The reaction [C4H9S]* + LaCp3 → C5H5* + [C4H9S]La(C5H5)2* (LaCp3 = tris(cyclopentadienyl)lanthanum) at a full inhibitor layer of butanethiol (bound by BuSH + OH* → C4H9S* + H2O; 3.3 per nm²) on a-HfO2 with a surface OH coverage of 6.7 per nm² (1.19 nm² cell, gas at 10 Pa) was studied in transition-state theory on ωB97M-V//r²SCAN+rVV10 (remark: not checked against measurements; an unconfirmed saddle; in the adsorbed product the ligand only bridges to the surface; one patch of a glass that a learned potential made; with estimated vibrations), where its log10 of the reverse rate constant in s⁻¹ (250 °C) equals 7.1.